{"formula": "GaAs", "case": "Si_Ga-V_Ga associate, charge 0, spin 1, about C1 symmetry, nucleus: Ga with 4 As at 2.45 to 2.47 Å, 2.45 Å from the atom with the most spin", "xc": "DD-PBE0 on HSE06 geometries", "remark": "the ground state is unsure", "net spin on the atom (in its Voronoi cell) [electrons]": 0.016}
{"formula": "alpha-quartz SiO2", "sg": "#154", "case": "Ir_Si, charge -2, spin 1/2, about C1 symmetry, nucleus: Ir with 4 O at 1.98 to 2.05 Å, part of the defect and with the most spin", "xc": "r2SCAN on HSE06 geometries", "net spin on the atom (in its Voronoi cell) [electrons]": 0.777}
{"formula": "HfZrO4", "sg": "#7", "case": "Mg_Hf-W_Hf associate, polar orthorhombic phase, Hf and Zr in alternate (001) planes, charge -1, spin 1/2, about C1 symmetry, nucleus: W with 7 O at 1.92 to 2.27 Å, part of the defect and with the most spin", "xc": "r2SCAN on HSE06 geometries", "net spin on the atom (in its Voronoi cell) [electrons]": 0.731}
{"formula": "hexagonal La2O3", "case": "Y_La-O_i associate, charge -1, spin 1/2, about Cs symmetry, nucleus: Y with 7 O at 2.17 to 3.03 Å, part of the defect, 2.17 Å from the atom with the most spin", "xc": "PBEsol on HSE06 geometries", "remark": "this charge is never the stable one", "net spin on the atom (in its Voronoi cell) [electrons]": 0.002}
{"formula": "rutile (TiO2)", "case": "Ir_Ti, charge 0, spin 1/2, about C2h symmetry, nucleus: Ti with 6 O at 1.92 to 1.99 Å, 3.59 Å from the atom with the most spin, mean of 4 alike", "xc": "DD-PBE0 on HSE06 geometries", "net spin on the atom (in its Voronoi cell) [electrons]": 0.006}
{"formula": "HfSiO4", "sg": "I41/amd", "case": "Co on Hf's site, charge -2, spin 3/2, about Cs symmetry, nucleus: Co with 6 O at 2.05 to 2.33 Å, part of the defect and with the most spin", "xc": "DFT-HSE06", "net spin on the atom (in its Voronoi cell) [electrons]": 2.809, "net s spin on the atom (in its PAW sphere) [electrons]": 0.009, "net p spin on the atom (in its PAW sphere) [electrons]": 0.010, "net d spin on the atom (in its PAW sphere) [electrons]": 2.776}
{"formula": "4H-SiC", "sg": "P63mc", "case": "F on C's site next to P on C's site, 4H polytype, charge +1, spin 1/2, on the quasi-cubic site of C and the quasi-cubic site of C, about C1 symmetry, nucleus: C with 4 Si at 1.88 to 1.89 Å, 4.95 Å from the atom with the most spin", "xc": "r2SCAN on HSE06 geometries", "net spin on the atom (in its Voronoi cell) [electrons]": 0.038}
{"formula": "α-Al2O3", "sg": "#167", "case": "Pb_Al, charge 0, spin 1/2, about C3 symmetry, nucleus: Pb with 6 O at 2.10 to 2.33 Å, part of the defect and with the most spin", "xc": "PBEsol on HSE06 geometries", "net spin on the atom (in its Voronoi cell) [electrons]": 0.305}
{"formula": "monoclinic ZrO2", "sg": "P21/c", "case": "Rh on Zr's site, charge +2, spin 3/2, about C1 symmetry, nucleus: Rh with 6 O at 1.83 to 2.13 Å, part of the defect and with the most spin", "xc": "r2SCAN on HSE06 geometries", "remark": "a lower, rearranged state exists", "net spin on the atom (in its Voronoi cell) [electrons]": 1.109}
{"formula": "Si", "case": "Ga_Si-Ni_i associate, charge 0, spin 1/2, about Cs symmetry, nucleus: Si with 4 Si at 2.34 to 2.36 Å, 4.51 Å from the atom with the most spin, mean of 2 alike", "xc": "r2SCAN on HSE06 geometries", "net spin on the atom (in its Voronoi cell) [electrons]": 0.022}
{"formula": "wurtzite AlN", "sg": "P63mc", "case": "K on Al's site, charge -1, spin 1/2, about Cs symmetry, nucleus: Al with 4 N at 1.87 to 1.90 Å, 4.48 Å from the atom with the most spin, mean of 2 alike", "xc": "r2SCAN on HSE06 geometries", "net spin on the atom (in its Voronoi cell) [electrons]": 0.005}
{"formula": "BN", "sg": "F-43m", "case": "Cr on B's site, charge -2, spin 5/2, about Td symmetry, nucleus: Cr with 4 N at 1.88 Å, part of the defect and with the most spin", "xc": "PBEsol on HSE06 geometries", "net spin on the atom (in its Voronoi cell) [electrons]": 3.286}
{"formula": "Ge", "case": "Si_Ge-H_i associate, at the measured lattice, charge 0, spin 1/2, about C3v symmetry, nucleus: Ge with 4 Ge at 2.44 to 2.45 Å, 5.91 Å from the atom with the most spin, mean of 3 alike", "xc": "DD-PBE0 on HSE06 geometries", "remark": "this charge is never the stable one; probably depends on the cell's size", "net spin on the atom (in its Voronoi cell) [electrons]": 0.011}
{"formula": "rutile SnO2", "sg": "#136", "case": "In_Sn-N_O associate, charge +3, spin 1/2, about C1 symmetry, nucleus: Sn with 6 O at 2.00 to 2.24 Å, 3.16 Å from the atom with the most spin", "xc": "r2SCAN on HSE06 geometries", "net spin on the atom (in its Voronoi cell) [electrons]": 0.012}
{"formula": "zircon-type ZrSiO4", "case": "P_Si, charge 0, spin 1/2, about Cs symmetry, nucleus: Si with 4 O at 1.61 to 1.63 Å, 3.67 Å from the atom with the most spin, mean of 2 alike", "xc": "DFT-HSE06", "remark": "this charge is never the stable one", "net spin on the atom (in its Voronoi cell) [electrons]": 0.005, "net p spin on the atom (in its PAW sphere) [electrons]": 0.002, "net d spin on the atom (in its PAW sphere) [electrons]": 0.002}
{"formula": "cubic diamond (C)", "case": "Be_C, charge -1, spin 1/2, about C3v symmetry, nucleus: C with 3 C at 1.50 Å and 1 Be at 1.79 Å, with the most spin", "xc": "r2SCAN on HSE06 geometries", "net spin on the atom (in its Voronoi cell) [electrons]": 0.390}